Crystal, System, Functional, Remark, Result
OH-terminated amorphous HfO2 (6.7 OH nm⁻²), "reaction GaCl3 → GaCl2* + Cl* at a full inhibitor layer of (dimethylamino)trimethylsilane (bound by SiMe3(NMe2) + H* → SiC3H9* + C2H7N; 2.5 per nm²), less one molecule per cell,, A = 1.19 nm² per cell", rev-vdW-DF2//r2SCAN+rVV10, "not checked against measurements; from a constrained structure, not a true saddle; one patch of a glass that a learned potential made", "ΔETS (vs. separated reactants) -1.49 eV; transition-state destabilization by the inhibitor (positive if raised), inhibited minus uninhibited surface at their respective best sites -0.14 eV"
clean tungsten (110) surface, "reaction Mo(cht)(CO)3 → Mo(cht)(CO)2* + CO* (Mo(cht)(CO)3 = tricarbonyl(cycloheptatriene)molybdenum) at a full inhibitor layer of aniline (bound by aniline → C6H6N* + ½ H2; 2.7 per nm²), A = 1.48 nm² per cell", rev-vdW-DF2//r2SCAN+rVV10, "not checked against measurements; from a constrained structure, not a true saddle", "ΔETS (vs. separated reactants) -0.41 eV; transition-state destabilization by the inhibitor (positive if raised), inhibited minus uninhibited surface at their respective best sites 4.81 eV"
TiN(100) (clean surface), "reaction [C4H9S]* + AlHMe2 → Me* + [C4H9S]AlHMe (AlHMe2 = hydridodimethylaluminium) at a full inhibitor layer of butanethiol (bound by BuSH → C4H9S* + ½ H2; 5.6 per nm²), A = 1.78 nm² per cell", optB88-vdW//r2SCAN+rVV10, not checked against measurements; other bonds change too; the reference layer relaxed to a lower form; the top may be a constrained point on the way into the layer, ΔETS (vs. separated reactants) 0.81 eV
clean ruthenium (0001) surface, "reaction HfCl4 → HfCl3* + Cl* at a full inhibitor layer of CF3C2H4SH (bound by CF3C2H4SH → C3H4SF3* + ½ H2; 5.7 per nm²), A = 1.57 nm² per cell", r2SCAN+rVV10, "not checked against measurements; an inhibitor lifts off the surface, over an unknown barrier; includes a rearrangement of the surface; the inhibitors move aside, over an unknown barrier; the top may be a constrained point on the way into the layer", "ΔETS (vs. separated reactants) 2.71 eV; transition-state destabilization by the inhibitor (positive if raised), inhibited minus uninhibited surface at their respective best sites 5.53 eV"
bare Cu(111), "reaction HfCp(NMe2)3 → C11H22HfN3* + H* (by C-H scission; HfCp(NMe2)3 = (cyclopentadienyl)tris(dimethylamido)hafnium) at a full inhibitor layer of (dimethylamino)dimethyl(octyl)silane (bound by SiMe2(nOct)(NMe2) → SiC12H28N* + ½ H2; 1.3 per nm²), less one molecule per cell,, 1.48 nm² cell", optB88-vdW//r2SCAN+rVV10, not checked against measurements, "ΔETS (vs. separated reactants) -0.86 eV; barrier height measured from the adsorbed state 0.74 eV; transition-state destabilization by the inhibitor (positive if raised), inhibited minus uninhibited surface at their respective best sites -0.33 eV; ΔEr for forming the adsorbed products from the non-interacting reactants -1.12 eV"
amorphous SiO2 with 4.1 F per nm², "reaction F* + Hf(MeCp)2Me(OMe) → OMe* + Hf(MeCp)2MeF (Hf(MeCp)2Me(OMe) = methoxo(methyl)bis(methylcyclopentadienyl)hafnium), 1.45 nm² cell", r2SCAN+rVV10, this method missed its lab check on barriers; a higher saddle may lie on the way; an unconfirmed saddle; one patch of a glass that a learned potential made; the slab has a lower form, ΔETS (vs. separated reactants) -0.26 eV